Q: What does DFT (r2SCAN) give for triclinic ScNaAsPO₇ [P1]?
A: The electron effective mass is 0.76 electron masses.

Task: estimate the mBEEF result for BaAsP2 [P-1].
Answer: electron effective mass 0.48 electron masses

Q: What does r²SCAN+SOC give for monoclinic SnCdPb₃Te₅ [Cm] (remark: doubtful: the gap is so narrow that the bands may be inverted)?
A: The electron effective mass is 0.18 electron masses.

Q: What does DFT (LDA) give for tetragonal Ga₂ZnSiAs₄ [I4̄2m]?
A: The electron effective mass is 0.05 electron masses.